DFT results

compound; theory; E_vac − EF [eV]
Cu(111) under 3% of biaxial tension; r2SCAN+rVV10; 4.8